hydroxylated α-cristobalite SiO$_2$(101) (single silanols, 4.9 OH/nm²), N atom (in C4H12N2Sb; bonded to 2 C and Sb; one of 2 alike) of the adsorbed product of the step O-H* + Sb(NMe2)3 → O-Sb(NMe2)2* + HNMe2, coverage 0.61 per nm² | r²SCAN on r²SCAN+rVV10 geometries (remark: the product may have lower forms; less sure, as electrons probably drifted into a level that the hole pulls down) | Bader charge of N (with the core hole, counting its charge) -1.20 e | adsorbate's gain of Bader electrons with the core hole (which overstates the charge transfer) 0.12
added nitrogen atom in amorphous Ti$_{35}$Al$_{15}$N$_{50}$, in one cell, at the highest saddle of the easiest endless path, with nearby atoms Ti 1.81, Ti 1.98, Ti 2.23 Å away | r2SCAN meta-GGA (remark: a learned potential made the glass) | Bader charge of N -1.35 e | rough partial volume of N 14.9 Å³ | largest displacement of a host atom (one of N) 0.94 Å
GaN, defect pair of an As dopant on a N site and a B dopant on a Ga site (AsN–BGa), charge +2, atom: N with 1 B at 1.55 Å, 1 As at 2.10 Å and 2 Ga at 2.11 to 2.12 Å, 1.6 Å from the defect | r2SCAN meta-GGA | Bader charge of N (ground state) -1.67 e | change in the Bader charge of N (from the perfect crystal) -0.06 e
bare hexagonal La2O3(0001), N atom (bonded to 2 C, and to La of the surface) of intact adsorbed pyridine, coverage 0.83 per nm² | r²SCAN on r²SCAN+rVV10 geometries | Bader charge of N (ground state) -1.31 e
TiN(001)/m-HfO$_2$(010)/TiN(001) stack with 3.7 extra O atoms per nm², N atom (bonded to 5 Ti at 2.09 to 2.27 Å and 1 La at 2.87 Å; bonded to the added La; in the electrode's outer plane) at La on Hf's site (2.8 Å into the monoclinic HfO2(010) from the electrode's outer plane) in a stack | r2SCAN meta-GGA (remark: one small model of the interface) | Bader charge of N (ground state) -1.73 e
amorphous Al2O3 with 7.2 OH per nm², N atom (bonded to 2 C and Ta; one of 3 alike) of intact adsorbed Ta(NtBu)(NEt2)3, coverage 0.45 per nm² | r²SCAN on r²SCAN+rVV10 geometries (remark: one small patch, and a learned potential made the glass; the surface is metastable, as it has a lower form; at best metastable, as a reacted form is lower) | Bader charge of N (ground state) -1.26 e | Bader charge of N (with the core hole, counting its charge) -1.19 e | adsorbate's gain of Bader electrons with the core hole (which overstates the charge transfer) 0.10 | range of the initial-state N 1s shifts over the like atoms (highest less lowest) 0.28 eV
clean GaAs(110) slab, N atom (in H3N2; bonded to 2 H and N, and to Ga of the surface) of the adsorbed product of the step N2H4 → NHNH2* + H* (N2H4 dissociates at a bond to H), coverage 0.74 per nm² | r²SCAN on r²SCAN+rVV10 geometries (remark: the product may have lower forms) | Bader charge of N (ground state) -0.88 e | Bader charge of N (with the core hole, counting its charge) -1.04 e | adsorbate's gain of Bader electrons with the core hole (which overstates the charge transfer) 0.41
bare cubic TaN(100), distorted, N atom (bonded to H, C and N, and to Ta of the surface) of intact adsorbed benzotriazole, coverage 0.65 per nm² | r²SCAN on r²SCAN+rVV10 geometries (remark: the thin slab distorts; the surface is metastable, as it has a lower form) | Bader charge of N (ground state) -0.89 e | Bader charge of N (with the core hole, counting its charge) -0.98 e | adsorbate's gain of Bader electrons with the core hole (which overstates the charge transfer) 0.61
(0001) face of ruthenium with 25% of its hcp hollows filled by oxygen in a 2×2 superstructure, N atom (bonded to 2 C and Hf, and to Ru of the surface; one of 2 alike) of intact adsorbed Hf(NEtMe)4, coverage 0.57 per nm² | r²SCAN on r²SCAN+rVV10 geometries | Bader charge of N (ground state) -1.18 e | Bader charge of N (with the core hole, counting its charge) -1.18 e | adsorbate's gain of Bader electrons with the core hole (which overstates the charge transfer) 0.57 | range of the initial-state N 1s shifts over the like atoms (highest less lowest) 0.17 eV
p(2×2)-O/Ir(111) (0.25 ML, fcc hollow), N atom (in C3CoNO4; bonded to O and Co, and to Ir of the surface) of reacted Co(CO)3(NO) (split into C2CoNO3 (on Ir) and CO (on Ir and O)), coverage 0.98 per nm² | r²SCAN on r²SCAN+rVV10 geometries (remark: other products may be lower) | Bader charge of N (ground state) 0.02 e | Bader charge of N (with the core hole, counting its charge) -0.41 e | adsorbate's gain of Bader electrons with the core hole (which overstates the charge transfer) 1.05
Au [Fm$\bar{3}$m], N trapped at a vacancy, N next to 3 Au | r2SCAN meta-GGA | Bader charge of N -0.65 e | Bader volume of N 11.6 Å³
bare NiSi(010), in the setting Pnma, whose b is the shortest axis, N atom (in C6H18N3Sn; bonded to 2 C and Sn) of reacted Sn(NMe2)4 (split into C6H18N3Sn (on Ni and Si) and C2H6N (on Si)), coverage 0.44 per nm² | r²SCAN on r²SCAN+rVV10 geometries (remark: the thin slab distorts; the surface is metastable, as it has a lower form; other products may be lower; a charge-transfer final state, so the main line may lie higher) | Bader charge of N (with the core hole, counting its charge) -1.19 e | adsorbate's gain of Bader electrons with the core hole (which overstates the charge transfer) 0.57
TiN(111) with a full NH adlayer extending the nitrogen sublattice, surface N atom (bonded to H and 3 Ti, and to Hf of the adsorbate; donating an H bond to Br; 0.1 Å above the adsorbate-free surface's top heavy atom; one of 3 alike) beside intact adsorbed HfBr4, coverage 1.08 per nm² | r²SCAN on r²SCAN+rVV10 geometries (remark: an idealized termination) | Bader charge of N (ground state) -1.60 e | Bader charge of N (with the core hole, counting its charge) -1.42 e